{"formula": "GaCo4Fe (101) surface", "sg": "No. 12", "xc": "r²SCAN", "surface energy [J/m²]": 2.20}
{"formula": "ScSb3Te6", "sg": "R-3m", "case": "Ni on Sb's site", "xc": "r2SCAN+rVV10, against HSE06's band edges", "defect's donor level, below the conduction-band bottom [eV]": 0.92, "defect's acceptor level, above the valence-band top [eV]": 0.13, "defect's deepest level, from the nearer band edge [eV]": 0.13, "peak of the defect's emission [eV]": 0.34, "defect's classical barrier to capture [eV]": 0.06}